OH-terminated amorphous Al2O3 (7.2 OH nm⁻²), reaction [C6H5S]* + MoCl5 → Cl* + [C6H5S]MoCl4 at a full inhibitor layer of benzenethiol (bound by PhSH + OH* → C6H5S* + H2O; 2.7 per nm²), less one molecule per cell,, 1.11 nm² surface unit cell
functional: r2SCAN+rVV10
remark: an unconfirmed saddle; one patch of a glass that a learned potential made; the slab has a lower form
q_Bader of the reacting Al atom at the transition state: 2.56 e
q_Bader of the reacting S atom at the transition state: -0.38 e
q_Bader of the reacting Mo atom at the transition state: 1.98 e
q_Bader of the reacting Cl atom at the transition state: -0.69 e